First-principles data

HSE06+D3(BJ) run on TiSn2S2SeTe3 (space group P1, no. 1) (remark: doubtful: it includes the strain energy of another functional's geometry) finished: formation energy referenced to the R3 phases of Ti3S2SeTe3 and Sn3S2SeTe3 = 50.03 meV/atom